Simulation summary

At the rev-vdW-DF2//r2SCAN+rVV10 level, the reaction N-H* + Ru(EtCp)2 → N-Ru(EtCp)* + EtCpH (Ru(EtCp)2 = bis(ethylcyclopentadienyl)ruthenium) on aminated monoclinic HfO2(001), with 3.8 bridging NH2 and 3.8 bridging OH per nm² (1.06 nm² cell) (remark: r2SCAN+rVV10 missed its lab check on barriers; the slab has a lower form) shows a transition-state energy relative to the separated reactants of 1.74 eV.

At the transition-state theory on optB88-vdW//r2SCAN+rVV10 level, (ethylcyclopentadienyl)(pyrrolyl)ruthenium adsorbed on a full inhibitor layer of aniline (bound by aniline → C6H6N* + ½ H2; 4.5 per nm²) on bare TiN(100) surface (1.78 nm² cell) (remark: not checked against measurements; its electronic state is in doubt; with estimated vibrations) shows a decadic logarithm of the molecular desorption rate constant in s⁻¹ at 150 °C of 10.2, a decadic logarithm of the molecular desorption rate constant in s⁻¹ at 250 °C of 11.7 and a decadic logarithm of the molecular desorption rate constant in s⁻¹ at 350 °C of 12.7.